First-principles data

Crystal	System	Method	Remark	Result
clean Ru(0001) surface	reaction Ru(EtCp)(dmpd) → C14H19Ru* + H* (by C-H scission; Ru(EtCp)(dmpd) = (2,4-dimethylpentadienyl)(ethylcyclopentadienyl)ruthenium) at a full inhibitor layer of 3-hexyne (bound by hexyne → C6H9* + ½ H2; 3.2 per nm²), less one molecule per cell,, in-plane cell area 1.57 nm²	r2SCAN+rVV10	an unconfirmed saddle	C–H distance between the reacting atoms in the transition state 1.55 angstrom; H–Ru distance between the reacting atoms in the transition state 1.66 angstrom; C–Ru distance between the reacting atoms in the transition state 2.11 angstrom
bare W(110)	reaction HfCp(NMe2)3 → C11H22HfN3* + H* (by C-H scission; HfCp(NMe2)3 = (cyclopentadienyl)tris(dimethylamido)hafnium) at a full inhibitor layer of HCOOH (bound by HCOOH → CHO2* + ½ H2; 7.4 per nm²), less one molecule per cell,, 1.48 nm² cell	r2SCAN+rVV10	-	C–H distance between the reacting atoms in the transition state 1.97 angstrom; H–W distance between the reacting atoms in the transition state 1.82 angstrom; C–W distance between the reacting atoms in the transition state 3.40 angstrom
bare Cu(111)	reaction Ru(EtCp)2 → C14H17Ru* + H* (by C-H scission; Ru(EtCp)2 = bis(ethylcyclopentadienyl)ruthenium) at a full inhibitor layer of acetic acid (bound by AcOH → C2H3O2* + ½ H2; 6.7 per nm²), less one molecule per cell,, 1.48 nm² cell	r2SCAN+rVV10	an unconfirmed saddle; the inhibitors move aside, over an unknown barrier	C–H distance between the reacting atoms in the transition state 1.92 angstrom; H–Cu distance between the reacting atoms in the transition state 1.61 angstrom; C–Cu distance between the reacting atoms in the transition state 2.12 angstrom